First-principles data

[r2SCAN+rVV10 on rev-vdW-DF2 geometries] clean Cu(111), ordered monolayer of the thiol C11H25NS (R-SH → RS* + ½ H2, R = 11-aminoundecyl) (remark: not checked against measurements; without the metal adatoms that real thiolates bind; a small difference, which magnifies errors): differential reaction energy per molecule from 3.64 to 4.55 molecules/nm² (negative = favorable) = -1.9 eV, differential reaction energy per molecule from 4.55 to 5.21 molecules/nm² (negative = favorable) = -2.6 eV
[r2SCAN] nonpolar layered hexagonal Al0.67Sc0.33N with its layers held flat and beryllium substituting for 4.17% of the cations and oxygen for 4.17% of the anions, stress-free, one quasi-random Al30Sc16Be2N46O2 cell (remark: not checked against measurements): a-axis lattice constant = 3.427 Å, unit-cell dimension along the c axis = 4.289 Å
[rev-vdW-DF2] the sublimation 1/4 Ta4Cl16F4(s) → TaCl4F(g), molecular crystal, space group I-4, 1 formula unit per primitive cell (remark: this method missed its lab check on differences between like compounds): zero-point energy contribution to the sublimation enthalpy = -2.2 kJ/mol
[ωB97M-V//ωB97X-D3(BJ)] gaseous GaMe(OtBu), name: (tert-butoxo)(methyl)gallium: energy of the optimised cation relative to the vertically ionised molecule = -1.12 eV, change in anion energy upon geometry optimization from the neutral structure = -0.40 eV